C14H26NiO6 in #2 was studied in r²SCAN+rVV10 (remark: doubtful), where its hole mass (harmonic mean over directions) equals 6.279 m_e.